{"compound": "wurtzite GaN", "space_group": "P63mc", "system": "Be on Ga's site next to Mn on Ga's site, charge +1, spin 1, about Cs symmetry, nucleus: Ga with 4 N at 1.92 to 2.04 Å, 3.19 Å from the atom with the most spin, mean of 2 alike", "method": "PBEsol on HSE06 geometries", "remark": "the isotropic part lacks core polarization", "⁶⁹Ga isotropic hyperfine coupling [MHz]": 32.9, "dipolar hyperfine coupling T(⁶⁹Ga) (A∥ = A_iso + 2T) [MHz]": 2.97}
{"compound": "bare TiC(100)", "system": "ordered monolayer of the amine C12H27N (R-NH2 → RNH2*, R = dodecyl), 3.57 molecules per nm², 1 per cell", "method": "optB88-vdW on rev-vdW-DF2 geometries", "remark": "this kind of calculation missed its lab check; such changes were mostly too negative; noisy by about 0.05 eV", "ΔΦ [eV]": -2.00}
{"compound": "a-SrTiO3", "system": "reaction Ti-O + NH3 → Ti-NH2 + H-O of one molecule with one Ti-O bond, at one 1.78 Å bond picked as typical, with the attacked Ti bonded to 4 O, and the leaving O to 1 Ti and 3 Sr at angles of 99°, 108° and 133° to the bond, at the transition state", "method": "r²SCAN+rVV10", "remark": "a learned potential made the glass; other bonds change too; the attacked bond doesn't fully break", "magnitude of the imaginary frequency with all other glass atoms fixed [1/cm]": 381, "interatomic distance from the attacked Ti center to the leaving-group O [Å]": 1.96, "Ti–N distance (attacked atom to the molecule's N) [Å]": 2.33, "separation of the migrating hydrogen from the molecule-derived nitrogen [Å]": 1.45, "interatomic distance between the departing O and the migrating H [Å]": 1.09}
{"compound": "silicon carbide", "space_group": "P6_3mc", "system": "substitutional B on the Si site at the Si-core vacancy-type Frank partial, 4H polytype, Burgers vector 1/4[0001], line along ⟨11-20⟩, fault plane (0001), lowest core structure found, one defect per 12.3 Å of line", "method": "HSE06 on r²SCAN geometries", "remark": "not checked against measurements", "equilibrium charge state q at the dislocation core for E_F = E_VBM + E_g/2 [e]": 1, "most stable charge state in the bulk with the Fermi level at mid-gap [e]": -1, "charge transition level ε(+1/0) at the dislocation core, relative to the bulk VBM [eV]": 1.58, "charge transition level ε(0/-1) at the dislocation core, relative to the bulk VBM [eV]": 1.85, "(0/-1) transition level above the bulk valence band maximum for the defect in bulk material [eV]": 0.15}
{"compound": "surface reaction Al(Me-amd)(CH3)2* ⟶ Al(CH3)2* + Me-amd* on a Co(0001) slab", "system": "Me-amd: N,N'-dimethylacetamidinate", "method": "optB88-vdW//rev-vdW-DF2", "remark": "this method puts whole depositions too far uphill", "reaction energy for separately adsorbed reactants and products [eV]": 0.43}
{"compound": "amorphous indium zinc oxide with an atomic In:Zn ratio of 5:1", "system": "O atom (bonded to 4 In; 2.95 Å from the defect) at an O vacancy (charge 0; the missing O was bonded to 3 In; nearest metals In at 1.8 Å, In at 1.9 Å, In at 2.2 Å, Zn at 3.4 Å and Zn at 3.5 Å)", "method": "LAK on r²SCAN geometries", "remark": "such values missed their lab check; a learned potential made the glass; it may ionize in a larger cell; includes a lasting rearrangement of the glass", "oxygen-17 quadrupolar coupling C_Q [MHz]": -2.73}
{"compound": "molybdenum phosphide", "space_group": "P-6m2", "system": "bismuth substitutional on molybdenum (Bi_Mo), rich limits set by the pure elements or spontaneous vacancies, ignoring other compounds", "method": "PBEsol on r²SCAN geometries", "remark": "not checked against measurements", "heat of solution of bulk bismuth at the Mo-rich limit [eV]": 5.98, "heat of solution of bulk bismuth at the P-rich limit [eV]": 4.46}
{"compound": "Ta–O bond cleavage in TaO(OH)2-OTaO(OH)2 (a cluster model of Ta2O5) by HF2⁻ in aqueous solution", "system": "no further explicit waters, etchant at 1 mol/L, a path on which the metal first binds the new group", "method": "ωB97M-V/C-PCM//B3LYP-D4", "remark": "this method missed its lab check; in ωB97M-V/SMD it lies below a neighboring minimum, so is no barrier from that side; includes the metal's uptake of water; the metal may hold too few waters; with so few waters the separated reactants lie too high, so the etchant seems too reactive; forms with a further bridge, which can be much lower, were left out", "ΔG_TS2 (Ta-F bond forming + H transfer, T = 25 °C, relative to the free reactants) [kJ mol⁻¹]": -70.8}
{"compound": "zirconium silicate", "space_group": "I4_1/amd", "system": "yttrium substitutional on zirconium (Y_Zr), charge 0, spin 1/2, about C1 symmetry, nucleus: Y with 8 O at 2.22 to 2.39 Å, part of the defect, 4.83 Å from the atom with the most spin", "method": "HSE06 hybrid DFT", "remark": "the defect's images may have set the spin's place", "integrated spin magnetization in the atom's Voronoi volume [electrons]": 0.002, "PAW-sphere p spin population of the atom [electrons]": 0.003, "atomic d spin population ρ_d (PAW sphere) [electrons]": 0.001}
{"compound": "amorphous indium zinc oxide with an atomic In:Zn ratio of 1:5", "system": "O atom (bonded to 1 In and 3 Zn; 3.27 Å from the defect) at an O vacancy holding one H (charge -1; as H on metal; the missing O was bonded to 2 In and 1 Zn; nearest metals In at 1.7 Å, Zn at 1.8 Å, In at 2.6 Å, Zn at 2.8 Å and In at 3.0 Å)", "method": "HSE06 on r²SCAN geometries", "remark": "such values missed their lab check; a learned potential made the glass; it may ionize in a larger cell; metals trap two of the electrons, and in HSE06 such forms are almost never as stable as charge +1", "oxygen-17 quadrupolar coupling C_Q [MHz]": 1.54}
{"compound": "fivefold-coordinated site on GaF3(01-12)", "system": "ligand transfer F* + NbCl5 → Cl* + NbFCl4, which hands Cl to a top Ga atom (originally bonded to 5 F), 2.01 nm² cell", "method": "HSE06-D3(BJ)//r²SCAN+rVV10", "remark": "r2SCAN+rVV10 missed its lab check on barriers; a lower path may exist; no saddle was found; the ligand ends on another atom", "activation barrier relative to the adsorbed state [eV]": 1.22}
{"compound": "HfC", "space_group": "Fm-3m", "system": "dissolved Mo, rich limits set by the pure elements or spontaneous vacancies, ignoring other compounds", "method": "r2SCAN meta-GGA", "remark": "this method missed its lab check; this route is in doubt", "equilibrium E_a for Hf-vacancy-assisted diffusion from the ground-state site, Hf-rich [eV]": 13.25, "equilibrium activation energy for diffusion by the Hf vacancy mechanism, relative to its most stable site (C-rich limit) [eV]": 11.81}
{"compound": "gallium arsenide", "system": "nitrogen-silicon pair (N_As–Si_Ga), charge -1, Cs symmetry, local vibrational mode: the 2nd highest of 5", "method": "r2SCAN meta-GGA", "isotopic shift in harmonic frequency on replacing the defect's ¹⁴N with ¹⁵N [1/cm]": -16.9}
{"compound": "amorphous In-Ga oxide (In:Ga = 2:1)", "system": "Ga atom (bonded to 5 O; 3.90 Å from the defect) at an O vacancy (charge 0; the missing O was bonded to 3 In; nearest metals In at 1.7 Å, In at 2.0 Å, In at 2.2 Å, In at 3.2 Å and In at 3.3 Å)", "method": "r2SCAN meta-GGA", "remark": "not checked against measurements; a learned potential made the glass; with the core hole its sign may differ", "Ga 1s binding energy shift without final-state effects, relative to the Ga average in the defect-free film [eV]": 0.13, "ΔE_B(Ga 1s, initial state) with respect to the same site in the defect-free cell [eV]": 0.10}
{"compound": "hydroxylated α-Al2O3(0001), with 15.3 bridging OH per nm²", "system": "reaction O-H* + (O)2Ti(OiPr)2* → (O)3Ti(OiPr)* + iPrOH (later ligand exchange; following O-H* + Ti(OiPr)4 → O-Ti(OiPr)3* + iPrOH and then O-H* + O-Ti(OiPr)3* → (O)2Ti(OiPr)2* + iPrOH; the grafted Ti is bonded to two O and one OH of the surface), 1.37 nm² cell", "method": "r²SCAN+rVV10", "zero-point correction to the activation barrier (from the start of the path) [eV]": -0.10, "zero-point correction to the reaction energy to the separated products [eV]": -0.04}
{"compound": "monoclinic ZrO2", "space_group": "P21/c", "system": "Ga on Zr's site next to Si on Zr's site, in its lowest form at each charge", "method": "HSE06 hybrid DFT", "remark": "not checked against measurements", "lowest eigenvalue of the elastic dipole tensor in charge state -1, with the Fermi level at the VBM (positive for lattice expansion) [eV]": -15.3, "middle of the three eigenvalues of the elastic dipole P, charge state q = -1, Fermi level pinned at the VBM, P > 0 for expansion [eV]": -4.3, "maximum eigenvalue of the elastic dipole tensor P_ij for q = -1 and E_F = E_VBM (positive = expansive) [eV]": 5.6}